Computed values

| Compound | Space group | System | Functional | Remark | Formation energy [eV] |
|---|---|---|---|---|---|
| Zn<sub>8</sub>IrMg<sub>3</sub> | P3m1 | neutral Zn antisite on the Mg site (Zn<sub>Mg</sub>) (next to 3 Ir, 1 Mg and 12 Zn), 36-atom simulation cell, with respect to the elemental phases | LDA | doubtful: it includes the strain energy of another functional's geometry | 1.27 |
| TlScNa<sub>2</sub>Cl<sub>6</sub> | R3 | neutral Cl self-interstitial (Cl<sub>i</sub>), 40-atom simulation cell, with respect to the elemental phases | PBEsol | - | 0.53 |
| Al<sub>3</sub>P<sub>2</sub>Sb | Imm2 | neutral Sb antisite on the P site (Sb<sub>P</sub>), 54-atom simulation cell, with respect to the elemental phases | MS2 | doubtful: it includes the strain energy of another functional's geometry | 1.35 |
| Co<sub>12</sub>MoNb<sub>2</sub>Ta | I4mm | neutral Ta antisite on the Co site (Ta<sub>Co</sub>) (site 1 of 4), 32-atom simulation cell, with respect to the elemental phases | LDA | doubtful: it includes the strain energy of another functional's geometry | 0.76 |
| SnHgS | P-1 | neutral Hg antisite on the Sn site (Hg<sub>Sn</sub>), 36-atom simulation cell, with respect to the elemental phases | HSE06 | doubtful: it includes the strain energy of another functional's geometry | 0.47 |
| CoFeAs<sub>4</sub> | P2/m | neutral As-site vacancy (V<sub>As</sub>) (next to 1 As, 2 Co and 1 Fe), 24-atom simulation cell, with respect to the elemental phases | r2SCAN | doubtful: it includes the strain energy of another functional's geometry | 2.80 |
| ZrSSe | Pnma | neutral F interstitial, 24-atom cell, from the pure elements | PET-MAD-S 1.6 (machine-learned potential) | - | -2.91 |
| In<sub>7</sub>P<sub>5</sub>As<sub>2</sub> | P1 | neutral In-site vacancy (V<sub>In</sub>) (site 5 of 7), 28-atom simulation cell, with respect to the elemental phases | r2SCAN | - | 4.39 |